amorphous InGaO_x (In/Ga = 1/1), O atom (of a hydroxyl; neighbours In at 2.12 Å (which has 6 O), In at 2.12 Å (5 O), In at 2.64 Å (6 O); H at 0.972 Å; 0.97 Å from the defect) at two interstitial H from a split H2 (charge 0; as one H on metal and a hydroxyl; the metals nearest to either H are In at 1.8 Å, Ga at 2.3 Å, In at 2.7 Å, In at 2.7 Å and In at 2.8 Å)
functional: LAK ΔSCF on r2SCAN geometries
remark: a learned potential made the glass
O 1s core-level shift (CLS) from the mean O binding energy in the pristine film: 1.38 eV